Simulation summary

niobium phosphide [I4₁md], Nb 3d5/2 core-level photoemission by hybrid DFT (HSE06) (remark: The crystal has few states at the Fermi level, so the lifted electron may raise that level in the supercell, and the energy with it. In r2SCAN such crystals' lines lay up to 0.8 eV above those with the electron taken out) => Fermi-level-referenced binding energy (BE) 202.15 eV
ScTa2Al4 [I4/mmm], Al 2p core level, reference: aluminium, in space group 225 by DFT (r2SCAN) => Fermi-level-referenced binding energy (BE) 71.81 eV, XPS chemical shift -0.89 eV, initial-state shift -1.17 eV, screening contribution to ΔEB 0.28 eV